* monoclinic ordered Ge0.5Si0.5O2 in P21, no. 4, ε_biax = -1.6% in the (001) plane: MACE-MPA-0 (machine-learned potential) elastic strain energy 1.314 meV atom⁻¹, mean in-plane stress σ∥ (positive = tensile) -0.851 GPa
* 2H-tin(IV) sulfide, under +1.5% shear between [11-20] and [1-100]: r²SCAN+D3(BJ) elastic strain energy 0.806 meV atom⁻¹, tangential stress 0.754 GPa
* HgZn3S2Te2 in P3m1, -2% biaxial strain in the (0001) plane: Stillinger-Weber (force field) elastic strain energy 11.21 meV atom⁻¹, mean in-plane stress σ∥ (positive = tensile) -3.754 GPa
* rhombohedral Cd7S5Se2 in R3m, no. 160, uniaxial [1-100] strain of -1%: PET-MAD-S 1.6+D3(BJ) (machine-learned potential) elastic strain energy 0.343 meV atom⁻¹, σ (uniaxial, tension positive) -0.408 GPa
* tetragonal GeSi5 in I-4m2, no. 119, ε_biax = -1.5% in the (001) plane: GFN1-xTB (tight binding) elastic strain energy 4.155 meV atom⁻¹, mean in-plane stress σ∥ (positive = tensile) -2.014 GPa
* monoclinic ordered Ga0.75Al0.25P in Cm, no. 8, ε_biax = -2% in the (010) plane: GFN1-xTB (tight binding) elastic strain energy 8.049 meV atom⁻¹, mean in-plane stress σ∥ (positive = tensile) -2.969 GPa
* trigonal GaAl2N3 in P-3m1, no. 164, ε_biax = -1.2% in the (0001) plane: SevenNet-l3i5 (machine-learned potential) elastic strain energy 4.981 meV atom⁻¹, mean in-plane stress σ∥ (positive = tensile) -7.786 GPa
* tetragonal Ba2TiSnO6 in P4/mmm, no. 123, uniaxial [100] strain of -0.75%: DFT (PBEsol) elastic strain energy 0.651 meV atom⁻¹, σ (uniaxial, tension positive) -1.899 GPa
* HfSnS2Se2 in P3m1, -3% biaxial strain in the (0001) plane: r²SCAN+rVV10 elastic strain energy 23.52 meV atom⁻¹, mean in-plane stress σ∥ (positive = tensile) -5.384 GPa
* LaAgZnAs2 in P3m1, +3.6% shear strain between [1-100] and [0001]: DFT (PBE) elastic strain energy 0.474 meV atom⁻¹, tangential stress 0.278 GPa
* rhombohedral Hf2Ta2NbC5 in R-3m, no. 166, ε_biax = +2% in the (0001) plane: SevenNet-l3i5 (machine-learned potential) elastic strain energy 14.04 meV atom⁻¹, mean in-plane stress σ∥ (positive = tensile) 9.372 GPa
* Y3TaO7 in C2221, +1.12% shear strain between [010] and [001]: PET-MAD-S 1.6 (machine-learned potential) elastic strain energy 0.510 meV atom⁻¹, tangential stress 1.108 GPa
* hexagonal GaPb3 in P63/mmc, no. 194, ε_biax = +3% in the (0001) plane: MACE-MPA-0 (machine-learned potential) elastic strain energy 6.849 meV atom⁻¹, mean in-plane stress σ∥ (positive = tensile) 1.156 GPa
* rhombohedral InGaO3 in R-3, no. 148, uniaxially strained by +1.6% along [0001], zero transverse strain: DFT (PBEsol) elastic strain energy 1.705 meV atom⁻¹, σ (uniaxial, tension positive) 4.282 GPa
* Sn3SiGe4 in Cm, -1% biaxial strain in the (001) plane: DFT (PBE) elastic strain energy 1.845 meV atom⁻¹, mean in-plane stress σ∥ (positive = tensile) -0.969 GPa
* monoclinic HfPtSe4 in P2/m, no. 10, ε_biax = +1.5% in the (100) plane: rev-vdW-DF2 elastic strain energy 3.781 meV atom⁻¹, mean in-plane stress σ∥ (positive = tensile) 1.675 GPa
* tetragonal gallium orthophosphate in I-4, no. 82, uniaxial [110] strain of +3.6%: DFT-LDA elastic strain energy 1.486 meV atom⁻¹, σ (uniaxial, tension positive) 0.998 GPa
* cubic K2AgCoF6 in Fm-3m, no. 225, ε_biax = +1% in the (001) plane: PET-OMat-S (machine-learned potential) elastic strain energy 0.882 meV atom⁻¹, mean in-plane stress σ∥ (positive = tensile) 0.890 GPa
* rhombohedral ordered YIn0.5Ga0.5O3 in R3, no. 146, under +1.5% shear between [1-100] and [0001]: DFT (PBEsol) elastic strain energy 0.608 meV atom⁻¹, tangential stress 0.926 GPa
* Mg2CdHgTe4 in Cm, +2% biaxial strain in the (010) plane: PET-OMat-S (machine-learned potential) elastic strain energy 4.838 meV atom⁻¹, mean in-plane stress σ∥ (positive = tensile) 1.096 GPa
* T′-lanthanum cuprate, uniaxial [110] strain of +3.6%: PET-OMat-S (machine-learned potential) elastic strain energy 13.46 meV atom⁻¹, σ (uniaxial, tension positive) 8.245 GPa
* GST124, sheet, +3% in-plane biaxial strain: DFT (PBE) elastic strain energy 12.11 meV atom⁻¹, mean in-plane stress (σxx + σyy)/2 (negative in compression) 2.855 N/m
* orthorhombic PdNi7 in Pmmm, no. 47, ε_biax = +0.75% in the (001) plane: SevenNet-0 (machine-learned potential) elastic strain energy 1.339 meV atom⁻¹, mean in-plane stress σ∥ (positive = tensile) 2.501 GPa
* trigonal TaSi2C3 in P3m1, no. 156, uniaxial [0001] strain of +1.5%: PET-OMAD-S (machine-learned potential) elastic strain energy 2.986 meV atom⁻¹, σ (uniaxial, tension positive) 5.503 GPa
* w-boron nitride in P63mc, no. 186, ε_biax = -1.5% in the (0001) plane: PET-MAD-S 1.6 (machine-learned potential) elastic strain energy 8.892 meV atom⁻¹, mean in-plane stress σ∥ (positive = tensile) -16.67 GPa
* monoclinic ordered SnS1.25Se0.75 in Cm, no. 8, ε_biax = -2% in the (001) plane: PET-MAD-S 1.6 (machine-learned potential) elastic strain energy 6.411 meV atom⁻¹, mean in-plane stress σ∥ (positive = tensile) -2.166 GPa
* WMoS3Te in P3m1, +3% biaxial strain in the (0001) plane: PET-OMAD-S+D3(BJ) (machine-learned potential) elastic strain energy 25.32 meV atom⁻¹, mean in-plane stress σ∥ (positive = tensile) 6.982 GPa
* trigonal TiSn3S4Se4 in P3m1, no. 156, ε_biax = +1.5% in the (0001) plane: SevenNet-0+D3(BJ) (machine-learned potential) elastic strain energy 3.792 meV atom⁻¹, mean in-plane stress σ∥ (positive = tensile) 1.734 GPa
* rhombohedral RuNi in R-3m, no. 166, ε_biax = +3% in the (0001) plane: SevenNet-0 (machine-learned potential) elastic strain energy 31.00 meV atom⁻¹, mean in-plane stress σ∥ (positive = tensile) 12.48 GPa
* hexagonal titanium mononitride in P63/mmc, no. 194, uniaxial [11-20] strain of +1%: GFN1-xTB (tight binding) elastic strain energy 1.098 meV atom⁻¹, σ (uniaxial, tension positive) 3.327 GPa
* Li2SnF6 in P-31m, -0.5% uniaxial strain along [11-20]: SevenNet-0 (machine-learned potential) elastic strain energy 0.066 meV atom⁻¹, σ (uniaxial, tension positive) -0.377 GPa
* BaSnZr2O6 in Pmm2, +0.5% biaxial strain in the (001) plane: PET-MAD-S 1.6 (machine-learned potential) elastic strain energy 0.543 meV atom⁻¹, mean in-plane stress σ∥ (positive = tensile) 1.216 GPa